{"compound": "BaGe(AsO4)2", "space_group": "C2/m", "method": "DFT-r2SCAN", "formation energy [eV atom⁻¹]": -1.89}
{"compound": "Bi₄Sb₂Te₃", "space_group": "P3̄m1, No. 164", "system": "(0001)-oriented surface", "method": "r2SCAN+rVV10", "surface energy per unit area [J/m²]": 0.16}
{"compound": "titanium tantalum aluminum carbide (Ti₃TaAl₂C₂)", "space_group": "P3m1, No. 156", "method": "r2SCAN+rVV10", "G-modulus [GPa]": 132, "elastic modulus [GPa]": 312}
{"compound": "CaFe₂SiC", "space_group": "Cmcm, No. 63", "method": "DFT-r2SCAN", "formation energy [eV atom⁻¹]": -0.15}